First-principles data

B1 MgO, defect pair of a titanium atom occupying a magnesium lattice site and a magnesium vacancy, charge -2, spin 1, about C2v symmetry, nucleus: Ti with 6 O at 2.09 to 2.21 Å, part of the defect and with the most spin / DD-PBE0 on HSE06 geometries (remark: transition-metal guests' couplings missed their lab check; the orbital term is left out, and may be large) / axial ⁴⁷Ti hyperfine coupling b (A∥ = a + 2b): -7.71 MHz